Calculated properties

compound, symmetry, theory, result
YCuIn, P-62m, r²SCAN, formation energy from the elements -0.5 eV/atom
Tl2BaMo2O8 (thallium barium molybdenum oxide), No. 166, r²SCAN, effective mass of electrons 2.55 m₀